First-principles data

Task: estimate the DFT-PBE result for the (110) surface of AlN (F-43m) (9.3 Å film).
Answer: surface formation energy 2.22 J m-2

Task: estimate the MACE-MPA-0 (machine-learned potential) result for PdCoO₂ delafossite(112̄0) surface (film 8.6 angstroms in thickness).
Answer: surface formation energy 0.92 J m-2

Q: What does SevenNet-l3i5 (machine-learned potential) give for the (010) surface of Y2ScInN4 (C2/m) (6.7 Å film)?
A: The surface formation energy is 1.76 J m-2.

Task: estimate the DFT-PBE result for Mo1 Nb1(010) surface (Cmmm) (film 11.5 angstroms in thickness).
Answer: surface formation energy 2.47 J m-2

Task: estimate the EAM (force field) result for hcp Ni(0001) surface (P6₃/mmc) (film 11.9 angstroms in thickness).
Answer: surface formation energy 1.57 J m-2
In experiments on Ni (Fm-3m), the mean surface energy is 2.28 J/m² (crystal-vapor).

Q: What does PET-OMAD-S (machine-learned potential) give for ordered InP₀.₅Sb₀.₅(112̄0) surface (R3m) (film 8.8 angstroms in thickness)?
A: The surface formation energy is 0.44 J m-2.

Q: What does DFT-PBEsol give for Cu3 Sn1(0001) surface (P6₃/mmc) (film 8.6 angstroms in thickness) (remark: doubtful: it includes the strain energy of another functional's geometry)?
A: The surface formation energy is 1.20 J m-2.

Task: estimate the DFT-PBE result for O5 Ta1 V1(100) surface (Pmn2₁) (film 9.4 angstroms in thickness).
Answer: surface formation energy 0.55 J m-2

Q: What does DFT (LDA) give for ordered Zr₀.₅Ti₀.₅Si(010) surface (Pmn2₁) (film 6.7 angstroms in thickness) (remark: doubtful: it includes the strain energy of another functional's geometry)?
A: The surface formation energy is 2.75 J m-2.

Q: What does WC give for the (10-10) surface of C14 SrMg2 (P63/mmc) (16.7 Å film) (remark: doubtful: it includes the strain energy of another functional's geometry)?
A: The surface formation energy is 0.59 J m-2.

Task: estimate the DFT (LDA) result for C1 Ge1 Si2(110) surface (I4̄2d) (film 8.8 angstroms in thickness) (remark: doubtful: it includes the strain energy of another functional's geometry).
Answer: surface formation energy 1.72 J m-2

Q: What does DFT (LDA) give for the (010) surface of HfSiO4 (Cmmm) (13.0 Å film) (remark: doubtful: it includes the strain energy of another functional's geometry)?
A: The surface formation energy is 1.65 J m-2.